When gaseous MoCl5(NHMe) (name: pentachloro(methylamido)molybdenum) is calculated with G0W0@ωB97X-D3(BJ)//ωB97X-D3(BJ) (remark: not checked against measurements), the ionisation energy of occupied level 13, counted from the highest, degenerate levels grouped is 14.6 eV, the ionisation energy of occupied level 14, counted from the highest, degenerate levels grouped is 16.0 eV, the ionisation energy of occupied level 15, counted from the highest, degenerate levels grouped is 16.2 eV, the ionisation energy of occupied level 16, counted from the highest, degenerate levels grouped is 17.8 eV, the ionisation energy of occupied level 17, counted from the highest, degenerate levels grouped is 22.7 eV and the ionisation energy of occupied level 18, counted from the highest, degenerate levels grouped is 24.4 eV. When the band of the bend of CH bonded to two C and Ru (mixed with the C-C stretch of CH bonded to two C and Ru; the 2nd highest in wavenumber of 4 such; one mode per cell) at the reacting site after the step N-H* + Ru(EtCp)(dmpd) → N-Ru(EtCp)* + Hdmpd (dmpd = 2,4-dimethylpentadienyl) on NH₂/NH-terminated β-Si₃N₄(0001) (6.0 NH₂ nm⁻², 6.0 NH nm⁻²) (slab model with a cell area of 1.5 nm²) is calculated with PBEsol (remark: not checked against measurements; the product may have lower forms), the infrared band strength per cell for out-of-plane polarisation is 0.2 km/mol. We ran r2SCAN+rVV10 on XeF₂ on bare beta-Ga₂O₃(010) (undissociated, 0.73 molecules/nm²) (remark: the surface is metastable, as it has a lower form; at best metastable, as a reacted form is lower in r2SCAN+rVV10) and found that its adsorption-induced deformation energy of the surface is 0.22 eV, its deformation energy of the adsorbate is 0.17 eV, its interaction energy of adsorbate and substrate frozen in their adsorbed geometries is -1.57 eV, its nonlocal dispersion component of E_ads is -0.21 eV, its zero-point energy change upon adsorption (ΔZPE) is 0.02 eV and its maximum adsorbate vibrational wavenumber (harmonic approximation) is 556 cm⁻¹. When a complex of a scandium-for-aluminum substitution and a vacancy on the nitrogen sublattice (Sc_Al–V_N) in AlN (charge +1, atom: Al with 3 N at 1.85 to 1.88 Å, 1.9 Å from the defect) is calculated with PBEsol ΔSCF on r2SCAN geometries (remark: such values missed their lab check, which had only other elements), the Al 2p core-level shift relative to the perfect crystal is 0.61 eV. When the reaction La(tfac)* + Htfac(g) → La(tfac)2* + H* (on O) (tfac = trifluoroacetylacetonate) at a top La atom (originally bonded to 6 O) on bare (0001) surface of hexagonal La₂O₃ (in-plane supercell area: 1.20 nm2) is calculated with r2SCAN+rVV10 (remark: not checked against measurements; crowded by its periodic images), the ligand uptake energy (negative = exothermic) is -2.60 eV. We ran RPBE on r2SCAN+rVV10 geometries on a shorted FeCAP made of (001)-oriented Pca21 Hf₀.₅Zr₀.₅O₂ and Rh(111) electrodes (8 cation planes in the ordered alloy film, lattice mismatch taken up by straining the fcc rhodium, sharp-interface monodomain model, polarization relative to the cubic fluorite parent) (remark: not checked against measurements; the electrode is strained by up to 5.4%) and found that its electric field in the film perpendicular to the interfaces (positive in the polarisation direction) is 3.1 MV/cm. We ran rev-vdW-DF2 on an ordered monolayer of the carboxylic acid C11H5F17O2 (R-COOH → RCOO* + H*, R = 1H,1H,2H,2H-perfluorodecyl, H* on a surface anion) on bare tetragonal SrTiO3(001), SrO-ended (1.65 molecules per nm², 1 per cell) (remark: not checked against measurements) and found that its monolayer formation energy per molecule from the uncoated substrate and the vapor (negative values favorable) is -3.13 eV and its areal reaction energy ΔE/A (uncoated surface and gas as reference, ΔE < 0 favorable) is -5.2 eV/nm². We ran rev-vdW-DF2 on r2SCAN+rVV10 geometries on isolated Pb atom on defective free-standing ML 1T-PtSe₂ (one V_Se, upper Se sublayer) (remark: not checked against measurements; may not be converged; assumes that the spin changes freely) and found that its top-to-bottom penetration barrier (E_b) from the as-landed adsorbed state is 2.64 eV and its penetration barrier from below, relative to the landing site is 1.77 eV. We ran optB88-vdW//rev-vdW-DF2 on Ir(hfac)(CO)2 adsorbed on Ir(211) precovered with 5.5 H per nm² (1.82 nm² cell, hfac: hexafluoroacetylacetonate) (remark: the same calculation in rev-vdW-DF2 missed its lab check on clean surfaces; an adsorbed state may be short-lived) and found that its ΔE_ads relative to the clean surface (positive = weaker adsorption) is 1.33 eV. We ran HSE06 on a complex of a hafnium-for-indium substitution and a lithium-for-zinc substitution (Hf_In–Li_Zn) in InGaZnO₄ (No. 10) (Ga and Zn ordered in rows, charge +1, spin 1/2, on the In site with 6 O at a mean 2.19 Å, about C1 symmetry, nucleus: Ga with 5 O at 1.86 to 2.11 Å, 1.97 Å from the atom with the most spin, the lower in isotropic coupling's size of 2 such) and found that its ⁶⁹Ga quadrupolar coupling constant C_Q is 22.6 MHz, its asymmetry of the EFG tensor is 0.55, its spin-up minus spin-down electron count in the atom's Voronoi cell is -0.010 electrons, its s-orbital spin population in the atom's PAW sphere is -0.004 electrons, its p-orbital spin population in the atom's PAW sphere is -0.009 electrons and its d-projected spin magnetization within the atom's PAW sphere is -0.001 electrons. We ran LAK on r2SCAN geometries on an O atom (bonded to 2 In and 1 Ga at 1.82 to 2.19 Å) in amorphous oxide with a metal composition of In:Ga:Zn = 1:2:1 (pristine structure from quench run 8) (remark: such values missed their lab check; a learned potential made the glass) and found that its ¹⁷O quadrupole coupling C_Q (eQV_zz/h) is 4.86 MHz. When the reaction Si-N + HCl → Si-Cl + H-N of one molecule with one Si-N bond in glassy Si₂N₂O (one bond picked for low TS energy, r = 1.73 Å, attacked Si coordination: 1 O + 3 N, leaving N coordination: 3 Si (93°, 156° to the bond)) is calculated with r2SCAN on r2SCAN+rVV10 geometries (remark: not checked against measurements; a learned potential made the glass), the reactant complex energy with respect to the isolated molecule and the empty glass is 0.64 eV. When near-interfacial H_i defect in an a-HfO₂/a-SiO₂ stack (distance to interface 1 = 0.1 Å, in a-HfO₂, CN(O) = 1 at q = +1, CN(Si) = 1 at q = -1) is calculated with TASK (remark: one site in one model; includes a wider rearrangement of the stack; not converged with the cell's size; the same calculation in HSE06 missed its lab check), the thermodynamic charge-state transition energy (+1/-1) measured from the valence band top of amorphous HfO₂ is 2.91 eV. We ran RPBE on r2SCAN geometries on a substitutional ruthenium dopant (Ru_Al) in Al (No. 225) (remark: not checked against measurements) and found that its solution energy of Ru relative to bulk Ru is -1.54 eV. We ran HSE06 on r2SCAN+rVV10 geometries on cubic zinc-blende GaN with 16.7% of the cations substituted by Mg and 16.7% by Ge (zero pressure, one Ga₃₂Mg₈Ge₈N₄₈ SQS) (remark: not checked against measurements) and found that its energy difference from the wurtzite phase, E − E_wurtzite is 5.7 meV per formula unit. When a complex of a boron-for-gallium substitution and a manganese-for-gallium substitution (B_Ga–Mn_Ga) in GaN (charge +2, spin 1, about Cs symmetry, nucleus: N with 1 Mn at 1.69 Å and 2 Ga at 2.00 Å, 1.69 Å from the atom with the most spin) is calculated with HSE06, the smallest-magnitude principal value of the ¹⁴N hyperfine tensor is -0.89 MHz, the intermediate-magnitude principal value of the ¹⁴N hyperfine tensor is -3.46 MHz, the principal ¹⁴N hyperfine coupling constant of largest magnitude is -7.85 MHz and the core-polarization correction to the ¹⁴N Fermi-contact hyperfine coupling is 2.75 MHz. We ran r2SCAN on a Zn atom (bonded to 4 O; 3.86 Å from the defect) at interstitial H (charge -1; as H on metal; nearest metals In at 1.9 Å, Ga at 1.9 Å, Zn at 2.6 Å, Ga at 2.8 Å and Zn at 3.1 Å) in amorphous oxide with a metal composition of In:Ga:Zn = 1:4:1 (remark: not checked against measurements; a learned potential made the glass; usually not the lowest form at this charge; includes a lasting rearrangement of the glass; without the cell's charged background, about 0.2 eV higher per unit of positive charge; with the core hole its sign may differ) and found that its initial-state zinc 1s core-electron binding energy minus its mean value in the film without defects is -0.12 eV and its initial-state chemical shift of the Zn 1s XPS binding energy from the same atom's defect-free value is -0.04 eV. When the reaction PH2C(CH3)3(g) → PHC(CH3)3* + H* (dissociative adsorption; PHC(CH3)3 goes to the Ga atom and H to the As atom) at the two atoms of one dimer (bare Ga and bare As) on bare GaAs(001)-c(4×4)α (the block's central dimer, A_cell = 1.28 nm²) is calculated with r2SCAN+rVV10 (remark: this method missed its lab check on barriers), the E_a (relative to the adsorbed state) is 1.52 eV, the transition-state energy relative to the separated reactants is 0.16 eV and the reverse barrier is 0.85 eV. We ran PBEsol on HSE06 geometries on a complex of a sodium-for-magnesium substitution and a vacancy on the oxygen sublattice (Na_Mg–V_O) in MgO (charge 0, spin 1/2, about C4v symmetry, nucleus: O with 6 Mg at 2.09 to 2.14 Å, 3.67 Å from the atom with the most spin, mean of 4 alike) and found that its ¹⁷O Fermi contact term is -16.5 MHz, its ¹⁷O anisotropic HFCC A_aniso (A∥ = A_iso + 2A_aniso) is -2.80 MHz and its spin-up minus spin-down electron count in the atom's Voronoi cell is 0.020 electrons. We ran RPBE//rev-vdW-DF2 on Al(CH₃)₂Cl* → Al(CH₃)₂* + Cl* on Al/Ni-terminated NiAl(110) with 1.2 iPr-amd per nm² (1.64 nm² cell, iPr-amd: N,N'-diisopropylacetamidinate) (remark: the reactant is unbound in this method, so this means little) and found that its forward barrier E_a,fwd, referenced to the adsorbed reactant is 0.51 eV. We ran r2SCAN on dissolved Os in MoN (Pnma) (rich limits set by the pure elements or spontaneous vacancies, ignoring other compounds) (remark: not checked against measurements; the perfect host can distort, which makes this less sure; this route is in doubt) and found that its Mo-rich equilibrium activation enthalpy of interstitial diffusion, with its most stable site as the zero of energy is 8.78 eV and its N-rich equilibrium activation enthalpy of interstitial diffusion, with its most stable site as the zero of energy is 9.80 eV. When an O atom (bonded to 3 In; to 4 In without the defect; 3.21 Å from the defect) at interstitial H (charge -1; as a hydroxyl; nearest metals In at 2.6 Å, In at 2.7 Å, In at 2.7 Å, In at 2.7 Å and In at 2.7 Å) in amorphous oxide with a metal composition of In:Ga:Zn = 4:1:1 is calculated with r2SCAN (remark: not checked against measurements; a learned potential made the glass; the structure isn't a minimum in HSE06; it may ionize in a larger cell; metals trap two of the electrons, and in HSE06 such forms are almost never as stable as charge +1; without the cell's charged background, about 0.2 eV higher per unit of positive charge; with the core hole its sign may differ), the initial-state oxygen 1s core-electron binding energy minus its mean value in the film without defects is -0.27 eV and the initial-state chemical shift of the O 1s XPS binding energy from the same atom's defect-free value is -0.40 eV. We ran rev-vdW-DF2//r2SCAN+rVV10 on the etch step (*Ge)(*GeH)2Ge• + CHF3(g) → (*Ge)(*GeH)2GeF + CHF2(g) (the dangling bond taking F from CHF3) on Ge(110) with a single hydrogen atom chemisorbed on each first-layer germanium atom (lateral cell size: 1.36 nm²) (remark: not checked against measurements) and found that its reactant adsorption energy (negative if bound) is -0.17 eV, its reaction energy ΔE_r (free reactants → free products) is 0.66 eV, its reaction energy from separated reactants to adsorbed products is 0.53 eV and its desorption energy E_des of the volatile product is 0.13 eV. When W–Cl bond scission in WCl* to give W* and Cl* on Si-terminated tetragonal WSi₂(112) in the presence of 4.8 preadsorbed I per nm² (periodic surface cell of 1.24 square nanometres) is calculated with r2SCAN+rVV10//rev-vdW-DF2 (remark: the same calculation in rev-vdW-DF2 missed its lab check on clean surfaces' barriers; the surface itself rearranges; the layer rearranges into a higher form than its reference, and a lower one may exist; the saddle has no imaginary mode on a rigid slab), the E_a of the reverse step, with the products adsorbed apart as the reference is 0.34 eV. When the reactant complex of the gas-phase ligand exchange ScCp2Cl + Si2H6 → ScHCp2 + SiH3SiH2Cl (singlet) is calculated with ωB97M-V//ωB97X-D3(BJ) (remark: not checked against measurements), the ΔH(298 K) relative to separated reactants is -31.7 kJ mol⁻¹. We ran LAK on r2SCAN geometries on an O atom (bonded to 3 In; 3.60 Å from the defect) at interstitial H (charge -1; as H on metal; nearest metals In at 1.8 Å, Zn at 2.6 Å, In at 3.1 Å, Zn at 3.1 Å and Zn at 3.1 Å) in amorphous In-Zn oxide (In:Zn = 1:1) (remark: such values missed their lab check; a learned potential made the glass; usually not the lowest form at this charge) and found that its ¹⁷O quadrupole coupling C_Q (eQV_zz/h) is 5.89 MHz. We ran binary-encounter-Bethe (BEB) theory on G0W0 levels//ωB97X-D3(BJ) on gaseous Co(NO) (name: nitrosylcobalt) (remark: not checked against measurements; a ground state's spin is unsure; spin-contaminated; lacks the spin-orbit correction) and found that its maximum total electron-impact ionization cross section is 7.96 Å² and its electron energy at which the ionization cross section peaks is 97 eV. When a carbon interstitial defect (Cᵢ) in monoclinic ZrO₂ (No. 14) is calculated with r2SCAN with HSE06 band edges (remark: a lower state may be missing), the 0–0 transition energy for hole capture starting from charge state -2 is 3.42 eV, the reorganisation energy λ for hole capture by a centre of charge -2 is 1.17 eV and the emission linewidth at 300 K for hole capture by the -2 charge state is 0.69 eV. When the removal of one surface atom as H2O(g) on initially bare wurtzite ZnO(101̄0) slab with 3.0 adsorbed HCl per nm² (in-plane supercell area: 1.34 nm2) is calculated with r2SCAN+rVV10 (remark: not checked against measurements; an upper bound), the removal energy of the most easily removed site found, with surface species providing any ligands is 3.35 eV. We ran r2SCAN on IrO₂ (No. 136) (rutile type, shear system (010)[001], other stress components held at zero) (remark: run without spin, though a magnetic state lies lower at the highest stress) and found that its minimum eigenvalue of the acoustic tensor at 38.5% shear strain is 30.8 GPa. We ran RPBE//r2SCAN+rVV10 on the reaction O-Cu(acac)* + HCOOH → O-Cu(O2CH)* + Hacac (co-reactant's ligand exchange; following O-H* + Cu(acac)2 → O-Cu(acac)* + Hacac; the grafted Cu is bonded to one O of the surface) on α-cristobalite SiO2(101) with 4.9 single silanols per nm² (1.63 nm² cell) (remark: r2SCAN+rVV10 missed its lab check on barriers; a higher saddle may lie on the way) and found that its E_a (relative to the adsorbed state) is 1.25 eV, its transition-state energy relative to the separated reactants is 1.03 eV, its energy barrier of the reverse surface reaction, from adsorbed products is 0.09 eV and its effective energy barrier including the desorption step (largest climb from any state to any later state) is 1.25 eV. We ran PBE0-D3(BJ)/SMD//B3LYP-D4 on the aqueous cleavage of the Si-O bond of Si(OH)3-OSiH3 (a cluster model of SiO2) by acid hydrolysis with H3O⁺ (6 further explicit waters, etchant at 1 mol/L, associative path) (remark: this method missed its lab check; probably too high, as the hydronium must stay beside the bond) and found that its G_rel of the reactant complex (RC) at 25 °C, with the infinitely separated reactants set to zero is 13.8 kJ mol⁻¹, its Gibbs free energy of the first transition state (Si-O bond formation) relative to the separated reactants at 25 °C is 63.4 kJ mol⁻¹, its Gibbs free energy change for forming the intermediate adduct from the separated reactants at 25 °C is 58.6 kJ mol⁻¹, its ΔG(TS2, Si–O cleavage + 2 H transfers) vs. separated reactants at 25 °C is 73.0 kJ mol⁻¹ and its relative free energy of the product complex (PC) at 25 °C, with the sum of the isolated reactants set to zero is 30.1 kJ mol⁻¹.